Simulation summary

| Formula | Symmetry | Functional | Heat of formation [eV per atom] |
|---|---|---|---|
| Co8Ir2Ni | C2/m | r2SCAN | 0.01 |